Calculated properties

With DFT-r2SCAN, we obtain for Mn3NiPt12 [P4/mmm] a N(EF) including spin-orbit coupling of 0.88 per eV per atom and a cohesion energy calculated with SO coupling of 5.13 eV/atom.